Crystal  Space group  experiment  Functional  Result
Tb7MnI12  R-3, #148  -  r2SCAN+rVV10 shifted to the HSE06 gap  n(0) 2.73; optical permittivity ε_opt 7.45; refractive index n (λ = 589 nm) 2.42; Δn (long-wavelength limit) 0.198; birefringence (λ = 589 nm) 0.194; photon energy at which the direct absorption coefficient reaches 1 μm⁻¹ 0.78 eV
Na2HfBr6  P-31m, #162  -  r2SCAN+rVV10 shifted to the HSE06 gap  n(0) 1.86; optical permittivity ε_opt 3.46; refractive index n (λ = 589 nm) 1.91; Δn (long-wavelength limit) 0.001; birefringence (λ = 589 nm) 0.004; Abbe number 22
Ba3Sn2O7  Cmmm  -  r2SCAN+rVV10 shifted to the HSE06 gap  n(0) 1.98; optical permittivity ε_opt 3.91; refractive index n (λ = 589 nm) 2.02; Δn (long-wavelength limit) 0.008; birefringence (λ = 589 nm) 0.009; Abbe number 33
FeCr2Ti3(PO4)6  P1, #1  -  r2SCAN+U shifted to the HSE06 gap  n(0) 1.97; optical permittivity ε_opt 3.87; refractive index n (λ = 589 nm) 1.88; Δn (long-wavelength limit) 0.181; birefringence (λ = 589 nm) 0.066; photon energy at which the direct absorption coefficient reaches 1 μm⁻¹ 1.04 eV
Li2SrPuBr8  P-1, #2  -  r2SCAN+rVV10 shifted to the HSE06 gap  n(0) 1.87; optical permittivity ε_opt 3.51; refractive index n (λ = 589 nm) 2.02; Δn (long-wavelength limit) 0.090; birefringence (λ = 589 nm) 0.166; photon energy at which the direct absorption coefficient reaches 1 μm⁻¹ 2.12 eV
GeN2Br2  C2/m  -  r2SCAN+rVV10 shifted to the HSE06 gap  n(0) 2.11; optical permittivity ε_opt 4.45; refractive index n (λ = 589 nm) 2.22; Δn (long-wavelength limit) 0.121; birefringence (λ = 589 nm) 0.145; Abbe number 13
Sn3B4O9  P21/c, #14  -  r2SCAN shifted to the HSE06 gap  n(0) 1.91; optical permittivity ε_opt 3.66; refractive index n (λ = 589 nm) 1.97; Δn (long-wavelength limit) 0.017; birefringence (λ = 589 nm) 0.023; Abbe number 22
RbNa2SbF6  R3, #146  -  r2SCAN shifted to the HSE06 gap  n(0) 1.53; optical permittivity ε_opt 2.33; refractive index n (λ = 589 nm) 1.54; Δn (long-wavelength limit) 0.042; birefringence (λ = 589 nm) 0.047; Abbe number 39
Cs2Pa(BO3)2  R-3m, #166  -  r2SCAN shifted to the HSE06 gap  n(0) 1.73; optical permittivity ε_opt 2.98; refractive index n (λ = 589 nm) 1.75; Δn (long-wavelength limit) 0.069; birefringence (λ = 589 nm) 0.071; Abbe number 41
K3Er2YSe6  C2/m, #12  -  r2SCAN+rVV10 shifted to the HSE06 gap  n(0) 2.27; optical permittivity ε_opt 5.14; refractive index n (λ = 589 nm) 2.40; Δn (long-wavelength limit) 0.117; birefringence (λ = 589 nm) 0.159; Abbe number 12
Ba4GeBr4  C2/m, #12  -  r2SCAN+rVV10 shifted to the HSE06 gap  n(0) 2.49; optical permittivity ε_opt 6.20; refractive index n (λ = 589 nm) 2.41; Δn (long-wavelength limit) 0.302; birefringence (λ = 589 nm) 0.358; photon energy at which the direct absorption coefficient reaches 1 μm⁻¹ 1.10 eV
RaO  Fm-3m  -  r2SCAN shifted to the HSE06 gap  n(0) 1.95; optical permittivity ε_opt 3.79; refractive index n (λ = 589 nm) 1.99; Abbe number 27; photon energy at which the direct absorption coefficient reaches 1 μm⁻¹ 3.53 eV; calculated onset energy in excess of the band gap Eg 0.41 eV
Mg3Sb2 (magnesium antimonide)  Ia-3, #206  -  r2SCAN+rVV10 shifted to the HSE06 gap  n(0) 2.91; optical permittivity ε_opt 8.47; refractive index n (λ = 589 nm) 3.37; photon energy at which the direct absorption coefficient reaches 1 μm⁻¹ 2.50 eV; calculated onset energy in excess of the band gap Eg 0.73 eV; photon energy at which the direct absorption coefficient reaches 10 μm⁻¹ 2.74 eV
Pu2O3 (plutonium sesquioxide)  P-3m1, #164  Pu2O3 (phase not stated): refractive index = 2.44 (at 671 nm)  r2SCAN shifted to the HSE06 gap  n(0) 2.66; optical permittivity ε_opt 7.08; refractive index n (λ = 589 nm) 3.37; Δn (long-wavelength limit) 0.077; birefringence (λ = 589 nm) 0.163; photon energy at which the direct absorption coefficient reaches 1 μm⁻¹ 2.25 eV
double perovskite Sr2CaTeO6  -  -  r2SCAN shifted to the HSE06 gap  n(0) 1.82; optical permittivity ε_opt 3.31; refractive index n (λ = 589 nm) 1.84; Δn (long-wavelength limit) 0.009; birefringence (λ = 589 nm) 0.009; Abbe number 51
Rb2CdNp2Se6  C2/m, #12  -  r2SCAN+rVV10 shifted to the HSE06 gap  n(0) 2.34; optical permittivity ε_opt 5.47; refractive index n (λ = 589 nm) 2.60; Δn (long-wavelength limit) 0.287; birefringence (λ = 589 nm) 0.495; photon energy at which the direct absorption coefficient reaches 1 μm⁻¹ 2.26 eV